Computed values

formula; space group; functional; result
LiMnO(AsO4); #2; r2SCAN+U; energy separation to the next valence band of the same spin 0.00 eV
Mg30NiFeO32; #123; r2SCAN+U; "energy separation to the next valence band of the same spin 1.58 eV; magnitude of the VBM offset between spin channels 0.91 eV"
Sr2YMnO5; #36; r2SCAN+U; energy separation to the next valence band of the same spin 0.00 eV
Mg3FeSi2O8; #14; r2SCAN+U; "energy separation to the next valence band of the same spin 0.00 eV; magnitude of the VBM offset between spin channels 0.76 eV"
FrMgCoF6; #74; r2SCAN+U; energy separation to the next valence band of the same spin 0.01 eV
Tl2MnGaSe4; #82; r2SCAN+rVV10; energy separation to the next valence band of the same spin 0.02 eV
PaIBr2; #44; r2SCAN+rVV10; energy separation to the next valence band of the same spin 0.29 eV
Rb2Cu3F8; #12; r2SCAN meta-GGA; energy separation to the next valence band of the same spin 0.00 eV
Ba2Co2AlF11; #145; r2SCAN+U; "energy separation to the next valence band of the same spin 0.00 eV; magnitude of the VBM offset between spin channels 0.00 eV"
Rb2NbI5Br; I4mm; r2SCAN+rVV10; energy separation to the next valence band of the same spin 0.50 eV
SrAlCmO4; #107; r2SCAN meta-GGA; energy separation to the next valence band of the same spin 0.05 eV
Ba2ZnNpS5; #36; r2SCAN+rVV10; energy separation to the next valence band of the same spin 0.00 eV